HSE06 run on CdInBr₃ (Pnma, #62) finished: calculated least direct gap = 2.91 eV
HSE06 run on Sr2CdAs2 (Cmc21) finished: calculated least direct gap = 1.19 eV, density = 5.00 g/cm³, energy above competing phases = -76 meV/atom
HSE06 run on PdIn2S4 (I4/m) finished: calculated least direct gap = 2.98 eV
PBE run on LiMgF₃ (R3c, #161) finished: calculated least direct gap = 7.48 eV
r²SCAN run on Tl6SnI10 (P-31c) finished: calculated least direct gap = 1.19 eV
HSE06 run on CaSiF₆ (R3̄, #148) finished: calculated least direct gap = 10.20 eV
HSE06 run on NaBeH₃ (Pna2₁, #33) finished: calculated least direct gap = 6.44 eV
HSEsol run on TlCdBr₃ (Pnma, #62) finished: calculated least direct gap = 3.62 eV, calculated band gap with spin-orbit coupling = 3.13 eV, density = 6.30 g/cm³, energy above competing phases = -9 meV/atom
PBE run on CsAsF6 (P42/mmc) finished: calculated least direct gap = 5.57 eV
HSE06 run on NaSb (P2₁2₁2₁, #19) finished: calculated least direct gap = 0.91 eV, calculated band gap with spin-orbit coupling = 0.77 eV, density = 3.91 g/cm³, energy above competing phases = 10 meV/atom; vs observed: NaSb (P21/c): band gap = 0.82 eV; NaSb (monoclinic, P21/c): band gap = 0.8 eV (approximate), density = 4.03 g/cm³ (calculated density)
r²SCAN run on Ba2Sr2Co2Fe2O9 (P4/mmm) finished: calculated least direct gap = 0.48 eV
r²SCAN run on Ba2AgTaO6 (Fm-3m) finished: calculated least direct gap = 0.73 eV
HSE06 run on KTl₂GaF₆ (C2/m, #12) finished: calculated least direct gap = 5.55 eV
r2SCAN+U run on GdFeTiO₅ (Pbam, #55) finished: calculated least direct gap = 2.23 eV
HSE06 run on LiAgIn₂Po₄ (Pc, #7) finished: calculated least direct gap = 0.68 eV
HSE06 run on P₄N₂H₄S₄ (P1, #1) finished: calculated least direct gap = 3.28 eV
HSE06 run on Ti₂O₃(SO₄) (F222, #22) finished: calculated least direct gap = 5.17 eV, density = 2.23 g/cm³, energy above competing phases = 15 meV/atom
HSE06 run on Na4Li(CN)(CN2)2 (I4mm) finished: calculated least direct gap = 4.85 eV
HSE06 run on HfMoO₄(TeO₃) (P2₁/m, #11) finished: calculated least direct gap = 5.21 eV
HSE06 run on Ba₂La₆O₁₁ (P3̄m1, #164) finished: calculated least direct gap = 4.79 eV
r²SCAN run on Sr₂CrRuO₆ (R3̄, #148) finished: calculated least direct gap = 0.89 eV
HSE06 run on Cs₂SrMgBi₂ (Pmc2₁, #26) finished: calculated least direct gap = 0.73 eV
PBE run on PbSe (R3̄, #148) finished: calculated least direct gap = 1.09 eV; vs observed: PbSe (rocksalt, Fm-3m): smallest direct gap = 0.29 eV (300 K, direct)
HSE06 run on Cs₂LaInCl₆ (Fm3̄m, #225) finished: calculated least direct gap = 4.02 eV